InGaTe3, sheet by DFT-LDA (remark: doubtful) → E_vac − E_CBM 5.29 eV
WSSe, 2D sheet by DFT (PBE) → E_vac − E_CBM 3.74 eV
GaTlSe2, 2D sheet by HSE06@PBE (remark: doubtful) → E_vac − E_CBM 4.10 eV
TiHf2S6, 2D sheet, in-plane εxx = εyy = -0.75% by DFT (PBE) → E_vac − E_CBM 5.78 eV